Calculated properties

crystal  symmetry  case  theory  result
Fe7CoCr4O16  P-4m2  -  PBE+U  lattice constant a 6.014 Å; lattice constant c 8.625 Å
GdCuSn  P6_3mc  [1-100] axis strained by +2%, remaining dimensions unchanged  GGA-PBE  net magnetic moment 2.3 μB/atom